DFT results

- SnSTe (space group P3m1), sheet, 1 layer: rev-vdW-DF2 (remark: doubtful) work function 5.02 eV
- TaNb2C3 (space group Immm), (010) surface, 6.7 Å film: WC work function 3.42 eV
- PdNiGeSi (space group P21, No. 4), (001) slab, 5.6 Å film: r²SCAN work function 4.68 eV
- MgAg2 (space group Immm, No. 71), (001) slab, 8.8 Å film: PBE+SOC work function 3.89 eV
- Ti2GaSi (space group Pmc21), (010) surface, 15.3 Å film: PBEsol work function 4.29 eV
- VCoSi (space group Pnma, No. 62), (010) slab, 5.3 Å film: PBEsol work function 4.78 eV
- Nb2CS2, substitutional nitrogen impurity at the carbon site in a sheet, 25% N: LDA work function 5.81 eV
- MgTiAgTl (space group F-43m), (110) surface, 4.8 Å film: PBE work function 3.96 eV
- GaSbSe2Te (space group R3m, No. 160), nanosheet, 3 layers: PBE+D3 (remark: doubtful) work function 5.36 eV
- Al4P2S3, film, in (11-20) orientation,, about 8 Å thick (on the ordered crystal's own axes): r2SCAN+D3(BJ) work function 5.71 eV
- Ag2Cu3Al5 (space group C2/m, No. 12), (010) slab, 4.1 Å film: revPBE+D3(BJ) work function 4.33 eV
- MnPSe3 (space group C2/m), sheet, 2 layers: LDA work function 5.02 eV